In₅Al₃P₃As₅ (No. 6), neutral point defect V_As (site 4 of 5), supercell size: 32 atoms by r2SCAN → mean outward shift of the defect site's first shell of neighbours -0.044 Å, largest shift of a host atom 0.777 Å